First-principles data

Q: What does r2SCAN+SOC give for the (001) surface plane of TaSn (space group P2₁3, No. 198) (8.1 Å thick film)?
A: The surface energy is 1.4 J/m².

Q: What does HSE give for the (11-20) surface plane of Ru₂PtNiAl₄ (space group R-3m, No. 166) (8.4 Å thick film) (remark: doubtful: it includes the strain energy of another functional's geometry)?
A: The surface energy is 2.1 J/m².

Task: estimate the HSE result for the (11-20) surface plane of Ta₂CN (space group P-6m2, No. 187) (4.5 Å thick film).
Answer: density of states within about 0.2 eV of the Fermi level 0.497 states/eV per atom

Q: What does DFT-LDA give for the (001) surface plane of Rh₂In₅ (space group C2/m, No. 12) (14.3 Å thick film)?
A: The density of states within about 0.2 eV of the Fermi level is 0.461 states/eV per atom.

Q: What does WC give for Cu substituting for Pd in K2PdF3Cl (space group Amm2) (1 in 4) (remark: doubtful)?
A: The calculated widest gap near the Fermi level is 2.061 eV.

Q: What does DFT-LDA give for a V_O⁰ center in CsCO₃ (space group R-3c, No. 167) (40-atom host supercell) (remark: doubtful: the moment doesn't fit the electron count, so bands are partly filled on this k-mesh)?
A: The net spin moment of the cell is 5.383 μB and the largest spin moment on one atom is 0.339 μB.

Task: estimate the vdW-DF-cx result for a Zr_Fe⁰ center in FeZrAs₂ (space group P4/nmm, No. 129) (32-atom supercell, elemental reference states) (remark: doubtful: it includes the strain energy of another functional's geometry).
Answer: formation energy 1.1 eV

Q: What does r2SCAN+rVV10 give for Ra₄Mg₄Sb₃PH₄ (space group P3m1, No. 156) (remark: doubtful)?
A: The hole mass (harmonic mean over directions) is 0.519 m_e.

Task: estimate the GGA-PBEsol result for a Ba_Ca⁰ center in Ba₉SrCa₂ (space group P4/mmm, No. 123) (24-atom supercell, elemental reference states).
Answer: formation energy 0.0 eV

Q: What does r²SCAN give for Mg substituting for Cu in L12 AuCu3 (space group Pm-3m) (4.17% Mg) (remark: doubtful)?
A: The density of states within about 0.4 eV of the Fermi level is 0.291 states/eV per atom.

Task: estimate the HISS result for NbRh₅ (space group Cmmm, No. 65).
Answer: density of states within about 0.2 eV of the Fermi level 0.446 states/eV per atom

Task: estimate the r²SCAN result for Ba₄SrCa₂ (space group R-3m, No. 166).
Answer: density of states within about 0.4 eV of the Fermi level 1.338 states/eV per atom

Q: What does HSEsol give for a (110)-oriented film of FrTlCl₃ (ca. 8 Å thick, outermost chlorine exchanged for bromine)?
A: The calculated band gap is 2.4 eV.

Q: What does r²SCAN give for a V_N⁰ center (site 3 of 7) in Ga₆AlN₇ (space group Cm, No. 8) (28-atom supercell, elemental reference states)?
A: The formation energy is 4.6 eV.

Q: What does GGA-PBEsol give for a (001) film of TiRh (about 8 Å thick, with Ni for the outermost Rh)?
A: The mean distance to the nearest neighbour is 2.461 Å, the height between the outermost atoms is 6.470 Å and the distance from a replaced site to the nearest atom of the rest of the film is 2.378 Å.

Task: estimate the GGA-PBEsol result for the (010) surface of ScGa2N3 (space group Cmc21) (8.6 Å film).
Answer: surface energy 1.6 J/m²

Task: estimate the BLYP result for Sn2AsTe (space group R-3m).
Answer: density of states within about 0.4 eV of the Fermi level 0.470 states/eV per atom

Q: What does r2SCAN+SOC give for a V_Zn⁰ center (next to 3 Cu and 5 Zn) in La₃Cu₄Zn₇ (space group C2/m, No. 12) (28-atom supercell, elemental reference states) (remark: doubtful: it includes the strain energy of another functional's geometry)?
A: The formation energy is 1.4 eV.

Q: What does r2SCAN+rVV10 give for the (110) surface plane of V₂WFe (space group Fm-3m, No. 225) (6.2 Å thick film) (remark: doubtful)?
A: The density of states within about 0.2 eV of the Fermi level is 0.770 states/eV per atom, the spin polarisation near the Fermi level is -20.54 % and the largest spin moment on one atom is 2.716 μB.

Q: What does PET-MAD-S 1.6 (machine-learned potential) give for the (100) surface of TaNb2Ru5 (space group Pbam) (13.5 Å film)?
A: The surface energy is 3.1 J/m².

Task: estimate the GGA-PBEsol result for Al₂SiTe (space group I-42d, No. 122).
Answer: elastic constant C33 86.49 GPa, elastic constant C44 36.67 GPa, Poisson's ratio (Hill average) 0.281, longitudinal speed of sound in a polycrystal 5.364 km/s, transverse speed of sound in a polycrystal 2.960 km/s and elastic Debye temperature 330.6 K

Q: What does r²SCAN give for a V_Rh⁰ center in CrIr₂Rh (space group P4/mmm, No. 123) (32-atom host supercell)?
A: The mean outward shift of the defect site's first shell of neighbours is -0.033 Å and the largest shift of a host atom is 0.040 Å.

Task: estimate the PET-MAD-S 1.6 (machine-learned potential) result for the (11-20) surface plane of LiSrP (space group P6₃/mmc, No. 194) (10.9 Å thick film).
Answer: surface energy 1.0 J/m²

Q: What does BEEF-vdW give for a V_O⁰ center (site 3 of 3) in AgInSe₂O₈ (space group C2/m, No. 12) (36-atom supercell, elemental reference states) (remark: doubtful: it includes the strain energy of another functional's geometry)?
A: The formation energy is 1.0 eV.

Task: estimate the optB88-vdW result for Br substituting for S (next to 1 Pd and 2 Sn) in PdSnS4 (space group C2/m) (1 in 36).
Answer: net spin moment of the cell 1 μB and largest spin moment on one atom 0.319 μB

Q: What does r2SCAN+SOC give for TaWRu₆ (space group P4/mmm, No. 123)?
A: The density of states within about 0.4 eV of the Fermi level is 0.984 states/eV per atom.

Task: estimate the WC result for La2Pt4Al3Si (space group P-4m2).
Answer: density of states within about 0.4 eV of the Fermi level 0.607 states/eV per atom

Q: What does HSE give for the (100) surface of Ag2HgSiSe4 (space group I-42m) (14.6 Å film)?
A: The calculated band gap is 1.2 eV.

Q: What does r²SCAN give for a neutral Ag-on-Sn antisite in ScAgSnS4 (space group Imma) (28-atom cell)?
A: The mean outward shift of the defect site's first shell of neighbours is -0.004 Å and the largest shift of a host atom is 0.062 Å.

Task: estimate the HISS result for AgAt (silver astatide) (space group F-43m, No. 216).
Answer: calculated band gap 1.8 eV

Task: estimate the HSE result for the (11-20) surface of KMgSbCl6 (space group P312) (13.4 Å film).
Answer: electron affinity 3.1 eV

Q: What does r2SCAN-L give for NdAlH6 (space group R-3m)?
A: The magnetic moment is 0.4 μB per atom.